Simulation summary

PBEsol predicts that monoclinic ordered GaP0.5Sb0.5(010) surface in Cm (slab thickness = 6.1 Å) has a γ_surf of 0.66 J/m².
SevenNet-0 (machine-learned potential) predicts that tetragonal SrHfPt(100) surface in P4/nmm (slab thickness = 9.3 Å) has a γ_surf of 0.70 J/m².
PBEsol predicts that orthorhombic ordered Cs0.5K0.5C(010) surface in Pnma (slab thickness = 11.7 Å) (remark: doubtful: the cell isn't fully relaxed) has a γ_surf of 0.26 J/m².
PBEsol predicts that the (100) surface of ScZr2Co in Pnma (6.2 Å film) has a γ_surf of 1.92 J/m².
LDA predicts that the (0001) surface of Rb2KAs in P63/mmc (10.7 Å film) (remark: doubtful: it includes the strain energy of another functional's geometry) has a γ_surf of 0.23 J/m².
optB88-vdW gives tetragonal TaNb2O6(100) surface in P42/mnm (slab thickness = 9.8 Å) (remark: doubtful: it includes the strain energy of another functional's geometry) a γ_surf of 1.37 J/m².
LDA gives the (110) surface of Cu4Si in I4/m (7.9 Å film) a γ_surf of 2.48 J/m².
r2SCAN gives monoclinic Ru2Co3Ni2(010) surface in Cm (slab thickness = 7.1 Å) (remark: doubtful) a γ_surf of 2.53 J/m².
HSE06 predicts that rhombohedral Pb3SnS3Se(11-20) surface in R3m (slab thickness = 10.4 Å) (remark: doubtful: the cell's symmetry or starting geometry may have kept it from a lower structure) has a γ_surf of 0.30 J/m².
PET-MAD-S 1.6+D3(BJ) (machine-learned potential) predicts that orthorhombic Cs2AgNbS4(010) surface in Fddd (slab thickness = 17.6 Å) has a γ_surf of 0.34 J/m².
SevenNet-0 (machine-learned potential) gives the (11-20) surface of Co2Ag3Cu in P3m1 (5.4 Å film) a γ_surf of 1.19 J/m².
PBEsol predicts that the (001) surface of WTiO4 in P21 (10.1 Å film) has a γ_surf of 1.64 J/m².